The reaction C7H5O2* + H* → PhCOOH at a full inhibitor layer of benzoic acid (bound by PhCOOH + OH* → C7H5O2* + H2O; 5.0 per nm²) on amorphous HfO2 with 6.7 OH/nm² (simulation cell cross-section 1.19 nm²) was studied in transition-state theory on optB88-vdW//r²SCAN+rVV10 (remark: r2SCAN+rVV10 missed its lab check on layers' densities and losses; one patch of a glass that a learned potential made; the loss may only thin the layer), where its log10 of the site-normalised net rate (s⁻¹) at 150 °C, parallel reactions not considered equals -0.9, its log10 of the site-normalised net rate (s⁻¹) at 250 °C, parallel reactions not considered equals 3.0, its log10 of the site-normalised net rate (s⁻¹) at 350 °C, parallel reactions not considered equals 5.7 and its log10 of the site-normalised net rate (s⁻¹) at 450 °C, parallel reactions not considered equals 7.5.